Simulation summary

crystal, case, method, remark, work function [eV]
NbVS2Se2, 2D form, DFT-PBE, doubtful, 5.4